the transition state of the gas-phase silylation Ga(CH3)3 + SiH2Cl2 → Ga(SiHCl2)(CH3)2 + CH4, singlet path by ωB97X-D3(BJ) → length of the breaking Ga–C bond 2.16 Å, Mayer bond order (MBO) of the Ga–C bond being broken 0.62, length of the breaking H–Si bond 1.83 Å, Mayer bond order (MBO) of the H–Si bond being broken 0.39, Ga-Si distance (forming bond) 2.63 Å, Ga–Si Mayer bond order (forming bond) 0.38
Mo-Mo contact between bcc (110) faces with interfacial F at 12.5 at/nm², listed in order from bottom to top, close-packed rows aligned in plane by RPBE (remark: the same calculation in r2SCAN missed its lab check; an idealized interface; a small or negative work is unsure; a lower structure may exist) → work of separation at the weakest cut 0.03 J/m²
bare silicon (001) wafer surface, 2×1 reconstructed, reaction AsH3(g) → AsH2* + H* (dissociative adsorption; AsH2 goes to the Si atom and H to the Ge atom) at the two atoms of one dimer (bare Si and bare Ge), 2.36 nm² surface cell by rev-vdW-DF2//r2SCAN+rVV10 (remark: r2SCAN+rVV10 missed its lab check on barriers) → forward reaction barrier from the adsorbed state 0.72 eV, transition state energy with respect to the isolated reactants -0.19 eV, activation energy of the reverse reaction 1.60 eV
(32-53) twin boundary of WC-structured TaN by RPBE (remark: not checked against measurements; a lower structure may exist) → W_sep 3.05 J/m²